the gas-phase dissociative ionization e⁻ + Zr(NH2)2(NMe2)2 → Zr(NH2)(NMe2)2⁺ + NH2 + 2 e⁻ was studied in r2SCAN-D4//ωB97X-D3(BJ) (remark: not checked against measurements), where its thermochemical threshold at 0 K equals 9.38 eV.
The etch step *ReF5 + *F → ReF6(g) (the Re is an adatom, and takes F from the terrace) on Re(0001) with 1.0 F/nm² on the terrace (1.05 nm² cell) was studied in transition-state theory on RPBE//r2SCAN+rVV10 (remark: not checked against measurements; a higher saddle may lie on the way; the products lie above the transition state), where its log10(k [s⁻¹]) of the activated step at 25 °C equals -6.6, its log10(k [s⁻¹]) of the activated step at 250 °C equals 1.4 and its log10(k [s⁻¹]) of the activated step at 600 °C equals 5.6.